Compound, Space group, Case, Method, Remark, Result
Al2O3/Al0.25Ga0.75N(0001), -, O atom (bonded to 3 Al at 1.78 to 1.93 Å; 3.0 Å from the defect's centre; 5.3 Å into the amorphous Al2O3 from the interface at the Ga face (0001) of Al0.25Ga0.75N) at an O vacancy (charge +1; spin moment 1 μB; 4.8 Å into the amorphous Al2O3 from the interface at the Ga face (0001) of Al0.25Ga0.75N) in a stack, r²SCAN ΔSCF on HSE06 geometries, atoms' shifts narrowly missed their lab check; one small model of the interface; the glass has partly ordered; the mean of any spin-split line; atoms move off their sites, core-level O 1s binding-energy shift (relative to the same atom without the defect) 0.23 eV
Me-amd* + NH3* → HMe-amd* + NH2* on the Ru(10-15) surface, -, "HMe-amd: N,N'-dimethylacetamidine, Me-amd: N,N'-dimethylacetamidinate", rev-vdW-DF2, this method missed its lab check, activation barrier from the separately adsorbed reactants 0.85 eV
the reaction CH3OH* → CH2OH* + H* on Mo(110) precovered with 1.7 PhEt per nm², -, "1.75 nm² cell, PhEt: ethylbenzene", RPBE//rev-vdW-DF2, "the search may have missed a lower arrangement of the layer; the reactant is unbound in this method, so this means little", activation barrier from the adsorbed reactant 0.87 eV
amorphous In-Ga-Zn oxide (In:Ga:Zn = 1:1:4), -, "O atom (bonded to 1 In, 1 Ga and 1 Zn; 3.94 Å from the defect) at an O vacancy (charge 0; the missing O was bonded to 1 In, 1 Ga and 1 Zn; nearest metals Ga at 1.4 Å, Zn at 1.5 Å, In at 2.8 Å, Ga at 3.3 Å and Zn at 3.5 Å)", r2SCAN meta-GGA, such values missed their lab check; a learned potential made the glass, quadrupole coupling C_Q of ¹⁷O 5.13 MHz; field-gradient asymmetry η 0.75
the reaction SiCl2I2* → SiClI2* + Cl* on Si-terminated hexagonal MoSi2(10-11), -, -, rev-vdW-DF2, an earlier saddle may be higher, Cl-Si distance in the transition state (breaking bond) 3.07 Å; magnitude of the transition state's imaginary frequency (rigid slab) 46 cm-1; net Bader charge on the adsorbate in the transition state -0.94 e; zero-point correction to the forward barrier -0.05 eV
"Si(111), each top Si atom capped by one H, after adsorption of 1.7 H nm⁻²", -, "removal of one surface atom as SiH2(g), 1.15 nm² surface cell", HSE06//r²SCAN+rVV10, "not checked against measurements; a rebuilt layer, which a real surface needn't reach; an upper bound", "removal energy (at the easiest site found, with any ligands taken from the surface) 4.50 eV"
bare Cu(111) slab, -, "reaction HfCp(NMe2)3 → C11H22HfN3* + H* (by C-H scission; HfCp(NMe2)3 = (cyclopentadienyl)tris(dimethylamido)hafnium) at a full inhibitor layer of 3-hexyne (bound by hexyne → C6H9* + ½ H2; 2.7 per nm²), less one molecule per cell,, 1.48 nm² supercell", r²SCAN+rVV10, "not checked against measurements; the inhibitors move aside, over an unknown barrier", reaction energy (from the separated reactants to the adsorbed products) -0.35 eV
rutile-type TiO2 with 2 substitutional La on the Ti sublattice and 1 vacancy on the O sublattice per 8-formula-unit cell, -, "fully strained single-domain (101) epilayer on SnO2, lowest-energy configuration sampled, SG P1, axes as in ideal rutile, at 0 K and constant strain", GGA-PBEsol, the same calculation in r2SCAN+rVV10 missed its lab check; the rutile cell is probably only metastable; the rutile cell is partly reconstructed; for one orientation of the dopants; undoped rutile TiO2 comes out much too soft, lowest principal static permittivity 15.6; middle principal static permittivity 24.4; highest principal static permittivity 31.2
clean ZrSi(001) surface (CrB-type structure), -, (1×1) slab, LAK + Boltzmann transport, the same calculation in r2SCAN missed its lab check on pure metals, "diffuseness 1 - p of electron scattering (share of drift momentum lost, 0 if specular) 0.339; added resistivity times thickness per surface of a thick film (averaged over current directions) 17.21 μΩ cm nm; added resistivity times thickness per surface of a thick film (current along [100]) 25.44 μΩ cm nm; added resistivity times thickness per surface of a thick film (current along [010]) 8.93 μΩ cm nm; diffuseness 1 - p of electron scattering (share of drift momentum lost, 0 if specular) (before relaxation) 0.237; added resistivity times thickness per surface of a thick film (if it were fully diffuse) 50.81 μΩ cm nm"
clean NiSi(010) surface (indexed in Pnma with b as the shortest axis), -, "C atom (in CH3; bonded to 3 H, and to Si of the surface; one of 2 alike) of reacted InMe3 (split into CH3In (on Ni and Si) and 2 × CH3 (on Si)), at a coverage of 0.89/nm²", PBEsol ΔSCF on r²SCAN+rVV10 geometries, "its lab check passed, but had no case like this; the thin slab distorts; the surface is metastable, as it has a lower form; other products may be lower", "core-level C 1s binding energy (from the Fermi level, calibrated to one measured line) 283.64 eV"
ion-pair production in the gas phase (e + H2O2 → HO2⁺ + H⁻ + e), -, parent molecule: hydrogen peroxide, PBE0-D3(BJ)//ωB97X-D3(BJ), not checked against measurements, thermochemical threshold energy at 0 K 13.99 eV
wurtzite ZnO, P63mc, "Er on Zn's site, charge +1", GGA-PBEsol, -, on-site force constant of Er (softest direction) 16.8 eV/Å²; on-site force constant of Er (intermediate direction) 21.2 eV/Å²; on-site force constant of Er (stiffest direction) 21.2 eV/Å²
"hole-induced peroxide defect (self-trapped holes, net charge +2) in amorphous In-Ga-Zn oxide of atomic ratio In:Ga:Zn = 3:1:2", -, "on atoms within a few Å of an O site at the top of the valence band, originally bonded to Ga at 1.86 Å, Zn at 1.98 Å, Zn at 2.16 Å, In at 2.21 Å", HSE06 (relaxed in HSE06), "a learned potential made the glass; not checked against measurements, and a related check on crystals missed; one site in one model", effective correlation energy U -0.37 eV
amorphous Ga2O3 (a-Ga2O3), -, "O atom (neighbours Ga at 1.90 Å (which has 4 O), Ga at 1.93 Å (5 O), Ga at 1.93 Å (4 O)), pristine, quenched model 2, 1 eV broadening, energies calibrated against the measured ZnO peak", r²SCAN with a full core hole, not checked against measurements; a learned potential made the glass, peak cross-section of the O K-edge absorption (1st of 4 peaks) 1.43 Mb; peak cross-section of the O K-edge absorption (2nd of 4 peaks) 1.12 Mb; peak cross-section of the O K-edge absorption (3rd of 4 peaks) 0.79 Mb; peak cross-section of the O K-edge absorption (4th of 4 peaks) 0.40 Mb
"aqueous-phase oxidation of the germanium–hydrogen bond of GeH(GeH3)F-H, a cluster representing germanium, by peroxyacetic acid", -, "extra explicit H2O: 3, etchant: 1 mol/L, reaction type: multistep oxidation", ωB97M-V/SMD//B3LYP-D4, this method missed its lab check, electronic energy of the reactant complex relative to the separated reactants -32.6 kJ/mol; electronic energy of the intermediate relative to the separated reactants (adduct) -34.7 kJ/mol; electronic energy of the product complex relative to the separated reactants -423.5 kJ/mol
regular Hf-O bond near the a-HfO2/a-InGaZnO4 interface, -, "2.3 Å into the amorphous HfO2 from interface 1, total charge 0, reaction: Hf-O + H2 → Hf-H + H-O", r²SCAN+rVV10, one path at one site in one model; not checked against measurements, energy of the initial state relative to the neutral site alone and H2 in the gas 1.18 eV; energy of the transition state relative to the neutral site alone and H2 in the gas 1.55 eV; energy of the final state relative to the neutral site alone and H2 in the gas 1.21 eV
"SiBCN glass (H atomic fraction 8%, model stoichiometry Si28B24N54C8H10)", -, "reaction Si-N + H2O → Si-OH + H-N of one molecule with one Si-N bond, at one 1.72 Å bond picked as typical, with the attacked Si bonded to 3 N and 1 C, and the leaving N to 1 B and 2 Si at angles of 108° and 117° to the bond, with the molecule beside it, before it reacts", r²SCAN+rVV10, the glass is a bond-switching model; other bonds change too, Bader charge of the attacked Si 2.99 e; Bader charge of the leaving N -2.29 e; Bader charge of the molecule's O -1.43 e; Bader charge of the transferred H 0.63 e
2H-molybdenum disulfide, P63/mmc, "Mo-site Sc (Sc_Mo), μ_i = μ_i(pure element) for every species", HSE06 hybrid DFT, a hybrid suits this metal reservoir poorly; not checked against measurements, formation energy with Fermi level in mid gap -0.23 eV; most stable charge with Fermi level in mid gap -1 e; formation energy with Fermi level at valence band top (charge -1) 0.50 eV; formation energy with Fermi level at valence band top (charge -2) 1.39 eV
amorphous In-Ga oxide (In:Ga = 1:1), -, "O atom (bonded to 3 In; to 3 In and 1 Ga without the defect; 3.45 Å from the defect) at an O vacancy holding one H (charge -1; as H on metal; the missing O was bonded to 4 In; nearest metals In at 2.1 Å, In at 2.3 Å, In at 2.3 Å, In at 2.6 Å and Ga at 3.1 Å)", r2SCAN meta-GGA, "such values missed their lab check; a learned potential made the glass; it may ionize in a larger cell; metals trap two of the electrons, and in HSE06 such forms are almost never as stable as charge +1", quadrupole coupling C_Q of ¹⁷O 2.39 MHz; field-gradient asymmetry η 0.32
vacuum-separated HfO2 (100) slab containing 12 cation planes and constructed from the non-centrosymmetric orthorhombic structure (space group Pca2_1), -, "uncapped clean surfaces, c-axis polar", r²SCAN+rVV10, not checked against measurements, surface stress along the cell's 5.01 Å edge (positive if tensile) 1.47 N/m; surface stress perpendicular to the cell's 5.01 Å edge (positive if tensile) 1.21 N/m; magnitude of the shear surface stress along the cell's 5.01 Å edge 5.83 N/m
amorphous In2O3 (a-In2O3), -, "O atom (bonded to 3 In; 3.74 Å from the defect) at interstitial H (charge -1; as a hydroxyl; nearest metals In at 2.4 Å, In at 2.5 Å, In at 2.6 Å, In at 2.8 Å and In at 3.1 Å)", r2SCAN meta-GGA, "not checked against measurements; a learned potential made the glass; the structure isn't a minimum in HSE06; metals trap two of the electrons, and in HSE06 such forms are almost never as stable as charge +1; includes a lasting rearrangement of the glass; without the cell's charged background, about 0.2 eV higher per unit of positive charge; with the core hole its sign may differ", initial-state O 1s binding-energy shift (relative to its element's mean in the defect-free film) -0.22 eV; initial-state O 1s binding-energy shift (relative to the same atom without the defect) 0.30 eV
unmodified tungsten (110), -, "ordered monolayer of the carboxylic acid C19H38O2 (R-COOH → RCOO* + ½ H2, R = octadecyl), 3.54 molecules/nm², 1 per cell", rev-vdW-DF2, "this kind of calculation missed its lab check; a carboxylate has bent over, and binds through its carbon too", "monolayer thickness (from the uncoated surface's top atom to the molecules', not counting H) 15.9 Å"
gaseous Ge(NH2)4⁺, -, "doublet, cation of: tetraaminogermane", ωB97X-D3(BJ), -, Hirshfeld charge on the Ge atom 0.65 e; least positive Hirshfeld charge on one amido ligand 0.00 e; most positive Hirshfeld charge on one amido ligand 0.18 e; Hirshfeld spin population on the Ge atom 0.01; lowest Hirshfeld spin population on one amido ligand 0.00; highest Hirshfeld spin population on one amido ligand 0.49
Al(Me-amd)(CH3)2 surface species on Al/Sc-terminated Al3Sc(111), -, "Me-amd: N,N'-dimethylacetamidinate", detailed balance with unit sticking on optB88-vdW//rev-vdW-DF2, the same calculation in rev-vdW-DF2 missed its lab check on binding energies, log10 of the desorption rate constant in s⁻¹ (200 °C) 6.7; log10 of the desorption rate constant in s⁻¹ (300 °C) 9.2; log10 of the desorption rate constant in s⁻¹ (400 °C) 10.8